PBEsol + dilute-defect thermodynamics with r2SCAN vibrations run on YAl2 (space group Fd-3m), point defect Al_Y (remark: not checked against measurements) finished: log10 of the equilibrium concentration per lattice site at 400 °C (stoichiometric crystal) = -11.1, log10 of the equilibrium concentration per lattice site at 400 °C (0.2 at.% excess Al) = -2.7, log10 of the equilibrium concentration per lattice site at 400 °C (0.2 at.% excess Y) = -19.6
r2SCAN + dilute-defect thermodynamics with r2SCAN vibrations run on Rh2Si (space group Pnma), point defect Rh_i, Rh-Rh dumbbell on Rh's site, oriented about ⟨010⟩ (remark: not checked against measurements) finished: log10 of the equilibrium concentration per lattice site at 400 °C (stoichiometric crystal) = -28.0, log10 of the equilibrium concentration per lattice site at 400 °C (0.2 at.% excess Rh) = -25.4, log10 of the equilibrium concentration per lattice site at 400 °C (0.2 at.% excess Si) = -33.2
PBEsol + dilute-defect thermodynamics with r2SCAN vibrations run on Ru2Si (space group Pnma), Si vacancy (remark: the same calculation in r2SCAN missed its lab check on diffusion in compounds) finished: log10 of the equilibrium concentration per lattice site at 400 °C (stoichiometric crystal) = -20.3, log10 of the equilibrium concentration per lattice site at 400 °C (0.2 at.% excess Ru) = -17.2, log10 of the equilibrium concentration per lattice site at 400 °C (0.2 at.% excess Si) = -23.4
RPBE + dilute-defect thermodynamics with r2SCAN vibrations run on pentamolybdenum trisilicide (space group I4/mcm), point defect Mo_Si, site of multiplicity 8 and symmetry m.2m (remark: not checked against measurements) finished: log10 of the equilibrium concentration per lattice site at 400 °C (stoichiometric crystal) = -8.1, log10 of the equilibrium concentration per lattice site at 400 °C (0.2 at.% excess Mo) = -2.7, log10 of the equilibrium concentration per lattice site at 400 °C (0.2 at.% excess Si) = -14.4
r2SCAN + dilute-defect thermodynamics with r2SCAN vibrations run on NiSi2 (space group Fm-3m), Ni on Si's site (remark: not checked against measurements; which defect holds an off-stoichiometry is unsure) finished: log10 of the equilibrium concentration per lattice site at 400 °C (stoichiometric crystal) = -7.4, log10 of the equilibrium concentration per lattice site at 400 °C (0.2 at.% excess Ni) = -2.8, log10 of the equilibrium concentration per lattice site at 400 °C (0.2 at.% excess Si) = -10.8
PBEsol + dilute-defect thermodynamics with r2SCAN vibrations run on ruthenium aluminide (space group Pm-3m), point defect Al_i, Al-Al dumbbell on Al's site, oriented about ⟨110⟩ (remark: not checked against measurements; uses lower magnetic states in which it wasn't relaxed) finished: log10 of the equilibrium concentration per lattice site at 400 °C (stoichiometric crystal) = -38.7, log10 of the equilibrium concentration per lattice site at 400 °C (0.2 at.% excess Al) = -36.0, log10 of the equilibrium concentration per lattice site at 400 °C (0.2 at.% excess Ru) = -41.3
RPBE + dilute-defect thermodynamics with r2SCAN vibrations run on rhodium (space group Fm-3m), point defect Rh_i, in an open site, not as a dumbbell, lowest such form found (remark: not checked against measurements) finished: log10 of the equilibrium concentration per lattice site at 400 °C = -36.0
r2SCAN + dilute-defect thermodynamics with r2SCAN vibrations run on AlCu (space group C2/m), point defect Al_Cu, site of multiplicity 2 and symmetry 2/m, cell with β = 125° (remark: not checked against measurements) finished: log10 of the equilibrium concentration per lattice site at 400 °C (stoichiometric crystal) = -4.1, log10 of the equilibrium concentration per lattice site at 400 °C (0.2 at.% excess Al) = -2.9, log10 of the equilibrium concentration per lattice site at 400 °C (0.2 at.% excess Cu) = -5.2
PBEsol + dilute-defect thermodynamics with r2SCAN vibrations run on Hf2Si (space group I4/mcm), Si on Hf's site (remark: not checked against measurements) finished: log10 of the equilibrium concentration per lattice site at 400 °C (stoichiometric crystal) = -18.6, log10 of the equilibrium concentration per lattice site at 400 °C (0.2 at.% excess Hf) = -39.2, log10 of the equilibrium concentration per lattice site at 400 °C (0.2 at.% excess Si) = -2.7
r2SCAN + dilute-defect thermodynamics with r2SCAN vibrations run on HfSi (space group Pnma), Si vacancy (remark: this method missed its lab check on diffusion in compounds) finished: log10 of the equilibrium concentration per lattice site at 400 °C (stoichiometric crystal) = -16.4, log10 of the equilibrium concentration per lattice site at 400 °C (0.2 at.% excess Hf) = -2.4, log10 of the equilibrium concentration per lattice site at 400 °C (0.2 at.% excess Si) = -27.0
r2SCAN + dilute-defect thermodynamics with r2SCAN vibrations run on yttrium monosilicide (space group Cmcm), point defect Y_i, in an open site, not as a dumbbell, lowest such form found (remark: not checked against measurements; uses lower magnetic states in which it wasn't relaxed) finished: log10 of the equilibrium concentration per lattice site at 400 °C (stoichiometric crystal) = -47.2, log10 of the equilibrium concentration per lattice site at 400 °C (0.2 at.% excess Si) = -55.2, log10 of the equilibrium concentration per lattice site at 400 °C (0.2 at.% excess Y) = -34.7
RPBE + dilute-defect thermodynamics with r2SCAN vibrations run on LiAl3 (space group Pm-3m), point defect Al_i, in an open site, not as a dumbbell, lowest such form found (remark: not checked against measurements) finished: log10 of the equilibrium concentration per lattice site at 400 °C (stoichiometric crystal) = -15.3, log10 of the equilibrium concentration per lattice site at 400 °C (0.2 at.% excess Al) = -15.3, log10 of the equilibrium concentration per lattice site at 400 °C (0.2 at.% excess Li) = -15.3
RPBE + dilute-defect thermodynamics with r2SCAN vibrations run on zirconium disilicide (space group Cmcm), point defect V_Zr (remark: the same calculation in r2SCAN missed its lab check on diffusion in compounds) finished: log10 of the equilibrium concentration per lattice site at 400 °C (stoichiometric crystal) = -7.7, log10 of the equilibrium concentration per lattice site at 400 °C (0.2 at.% excess Si) = -2.6, log10 of the equilibrium concentration per lattice site at 400 °C (0.2 at.% excess Zr) = -17.9
r2SCAN + dilute-defect thermodynamics with r2SCAN vibrations run on zirconium trialuminide (space group Pm-3m), point defect V_Al (remark: this method missed its lab check on diffusion in compounds) finished: log10 of the equilibrium concentration per lattice site at 400 °C (stoichiometric crystal) = -5.2, log10 of the equilibrium concentration per lattice site at 400 °C (0.2 at.% excess Al) = -6.2, log10 of the equilibrium concentration per lattice site at 400 °C (0.2 at.% excess Zr) = -4.1
RPBE + dilute-defect thermodynamics with r2SCAN vibrations run on dinickel silicide (space group Pnma), point defect Ni_i, Ni-Ni dumbbell on Ni's site, oriented about ⟨001⟩ (remark: not checked against measurements) finished: log10 of the equilibrium concentration per lattice site at 400 °C (stoichiometric crystal) = -19.5, log10 of the equilibrium concentration per lattice site at 400 °C (0.2 at.% excess Ni) = -18.2, log10 of the equilibrium concentration per lattice site at 400 °C (0.2 at.% excess Si) = -23.4
r2SCAN + dilute-defect thermodynamics with r2SCAN vibrations run on ScAl (space group Pm-3m), Al on Sc's site (remark: not checked against measurements) finished: log10 of the equilibrium concentration per lattice site at 400 °C (stoichiometric crystal) = -6.4, log10 of the equilibrium concentration per lattice site at 400 °C (0.2 at.% excess Al) = -2.7, log10 of the equilibrium concentration per lattice site at 400 °C (0.2 at.% excess Sc) = -9.9
PBEsol + dilute-defect thermodynamics with r2SCAN vibrations run on CuAl2 (space group I4/mcm), interstitial Al, in an open site, not as a dumbbell, lowest such form found (remark: not checked against measurements) finished: log10 of the equilibrium concentration per lattice site at 400 °C (stoichiometric crystal) = -14.6, log10 of the equilibrium concentration per lattice site at 400 °C (0.2 at.% excess Al) = -13.9, log10 of the equilibrium concentration per lattice site at 400 °C (0.2 at.% excess Cu) = -15.2
RPBE + dilute-defect thermodynamics with r2SCAN vibrations run on ScSi (space group Cmcm), interstitial Si, in an open site, not as a dumbbell, lowest such form found (remark: not checked against measurements) finished: log10 of the equilibrium concentration per lattice site at 400 °C (stoichiometric crystal) = -21.2, log10 of the equilibrium concentration per lattice site at 400 °C (0.2 at.% excess Sc) = -32.6, log10 of the equilibrium concentration per lattice site at 400 °C (0.2 at.% excess Si) = -13.6
r2SCAN + dilute-defect thermodynamics with r2SCAN vibrations run on Al3Zr4 (space group P6/mmm), point defect Al_i, Al-Zr dumbbell on Zr's site, oriented about ⟨120⟩ (remark: not checked against measurements; uses lower magnetic states in which it wasn't relaxed) finished: log10 of the equilibrium concentration per lattice site at 400 °C (stoichiometric crystal) = -29.4, log10 of the equilibrium concentration per lattice site at 400 °C (0.2 at.% excess Al) = -24.7, log10 of the equilibrium concentration per lattice site at 400 °C (0.2 at.% excess Zr) = -34.1
RPBE + dilute-defect thermodynamics with r2SCAN vibrations run on rhodium silicide (space group P213), point defect V_Rh (remark: the same calculation in r2SCAN missed its lab check on diffusion in compounds) finished: log10 of the equilibrium concentration per lattice site at 400 °C (stoichiometric crystal) = -7.0, log10 of the equilibrium concentration per lattice site at 400 °C (0.2 at.% excess Rh) = -11.5, log10 of the equilibrium concentration per lattice site at 400 °C (0.2 at.% excess Si) = -2.4
PBEsol + dilute-defect thermodynamics with r2SCAN vibrations run on titanium monosilicide (space group Pnma), point defect V_Ti (remark: the same calculation in r2SCAN missed its lab check on diffusion in compounds) finished: log10 of the equilibrium concentration per lattice site at 400 °C (stoichiometric crystal) = -16.9, log10 of the equilibrium concentration per lattice site at 400 °C (0.2 at.% excess Si) = -6.9, log10 of the equilibrium concentration per lattice site at 400 °C (0.2 at.% excess Ti) = -27.2
RPBE + dilute-defect thermodynamics with r2SCAN vibrations run on Al3Sc (space group Pm-3m), interstitial Al, Al-Al dumbbell on Al's site, oriented about ⟨100⟩ (remark: not checked against measurements) finished: log10 of the equilibrium concentration per lattice site at 400 °C (stoichiometric crystal) = -17.9, log10 of the equilibrium concentration per lattice site at 400 °C (0.2 at.% excess Al) = -16.0, log10 of the equilibrium concentration per lattice site at 400 °C (0.2 at.% excess Sc) = -19.7
r2SCAN + dilute-defect thermodynamics with r2SCAN vibrations run on NiAl3 (space group Pnma), point defect V_Ni (remark: this method missed its lab check on diffusion in compounds) finished: log10 of the equilibrium concentration per lattice site at 400 °C (stoichiometric crystal) = -7.7, log10 of the equilibrium concentration per lattice site at 400 °C (0.2 at.% excess Al) = -2.6, log10 of the equilibrium concentration per lattice site at 400 °C (0.2 at.% excess Ni) = -11.6
PBEsol + dilute-defect thermodynamics with r2SCAN vibrations run on titanium trialuminide (space group I4/mmm), point defect Ti_i, Ti-Al dumbbell on Al's site, oriented about ⟨001⟩, D022 structure (remark: not checked against measurements) finished: log10 of the equilibrium concentration per lattice site at 400 °C (stoichiometric crystal) = -32.0, log10 of the equilibrium concentration per lattice site at 400 °C (0.2 at.% excess Al) = -36.9, log10 of the equilibrium concentration per lattice site at 400 °C (0.2 at.% excess Ti) = -27.1